## Mn₂CoO₆ (space group P-31m)
rev-vdW-DF2+SOC results
largest spin moment on one atom: 2.639 μB
largest orbital moment on one atom, in size: 0.019 μB